Simulation summary

the gas-phase reaction WF6 + SiH(OSiH3)3 → W(Si(OSiH3)3)F5 + HF, second reactant: a molecular model of a hydride; surface modeled: silica / ωB97X-D3(BJ) / distance between the W and F atoms of the reacting bond in the first reactant: 1.84 angstrom / first-reactant Mayer bond order for the W–F bond that undergoes reaction: 1.09 / Hirshfeld partial charge on the W atom of the first reactant: 0.99 e / second reactant's reacting H–Si bond length: 1.47 angstrom / second-reactant Mayer bond order for the H–Si bond that undergoes reaction: 0.97
hydroxylated monoclinic ZrO2(-111), with 4.5 bridging OH per nm², reaction O-[C3H9Si]* + HfCl4 → O-HfCl3* + [C3H9Si]Cl at a full inhibitor layer of (dimethylamino)trimethylsilane (bound by SiMe3(NMe2) + H* → SiC3H9* + C2H7N; 3.0 per nm²), 1.33 nm² cell, gas at 10 Pa / transition-state theory on rev-vdW-DF2//r2SCAN+rVV10 (remark: not checked against measurements; from a constrained structure, not a true saddle; the top may be a constrained point on the way into the layer; with estimated vibrations) / Arrhenius E_a of the reaction from the adsorbed state at 250 °C: 1.03 eV / log10[k(250 °C)/s⁻¹] for the adsorbed precursor state reacting: 2.7 / log10(k_rev/s⁻¹) at 250 °C: 3.2 / log10 γ (γ = reaction probability per collision) at 250 °C: -11.9